DFT results

r²SCAN run on tetragonal Cu₂InBi₂Se₂O₄ in No. 139, point defect W_Bi, 1 in 8 (remark: doubtful: it includes the strain energy of another functional's geometry) finished: substitution energy = -0.3 eV
r2SCAN+D3(BJ) run on rhombohedral barium orthovanadate in No. 166, point defect H_O (5-fold site), 1 in 16 finished: substitution energy = 4.9 eV
GGA-PBEsol run on Be2HgZnTe4 in P3m1, Sb substituting for Te (next to 1 Be and 3 Zn), 1 in 16 finished: substitution energy = 1.1 eV
r2SCAN+SOC run on tetragonal Ir₂AuZn₃ in No. 123, point defect In_Zn (next to 4 Au, 4 Ir and 6 Zn), 1 in 12 (remark: doubtful: it includes the strain energy of another functional's geometry) finished: substitution energy = 0.4 eV
GGA-PBEsol run on tetragonal BaAg₂BiP in No. 129, point defect Mg_Ag (4-fold site), 1 in 16 (remark: doubtful) finished: substitution energy = -0.9 eV
r2SCAN+rVV10 run on HfTiGe2O8 in Cm, F substituting for O (site 4 of 8), 1 in 24 finished: substitution energy = 0.2 eV
HSE run on TaNbAsP in Pc, Zr substituting for Ta (site 1 of 2), 1 in 8 (remark: doubtful: it includes the strain energy of another functional's geometry) finished: substitution energy = -0.6 eV
PET-OMat-S (machine-learned potential) run on monoclinic Mg₂Zn₆S₇Se in No. 6, point defect As_S (site 1 of 7), 1 in 14 finished: substitution energy = 2.3 eV
GGA-PBEsol run on tetragonal cobalt distannide in No. 140, point defect Pd_Co, 1 in 8 finished: substitution energy = -0.7 eV
r2SCAN+D3(BJ) run on orthorhombic germanium(IV) sulfide in No. 43, point defect Bi_Ge (site 1 of 2), 1 in 12 (remark: doubtful: it includes the strain energy of another functional's geometry) finished: substitution energy = 1.3 eV
PET-OMat-S (machine-learned potential) run on hexagonal V₃GaC₂ in No. 194, point defect Ge_Ga, 1 in 8 finished: substitution energy = 0.0 eV
GGA-PBEsol run on B11 TiAg, point defect Bi_Ti, 1 in 16 finished: substitution energy = 0.6 eV
r²SCAN run on monoclinic In₃Ga₂AlAs₆ in No. 3, point defect Cd_In (site 2 of 2), 1 in 6 finished: substitution energy = 1.0 eV
rev-vdW-DF2 run on orthorhombic Mg₅ZnN₄ in No. 59, point defect As_N (6-fold site), 1 in 16 (remark: doubtful: it includes the strain energy of another functional's geometry) finished: substitution energy = 1.8 eV
r²SCAN run on tetragonal Mo₃B₂ in No. 127, point defect Li_Mo (12-fold site), 1 in 18 (remark: doubtful) finished: substitution energy = -0.2 eV
r²SCAN run on Ta3AsP2 in P-6m2, Bi substituting for P, 1 in 8 finished: substitution energy = 4.4 eV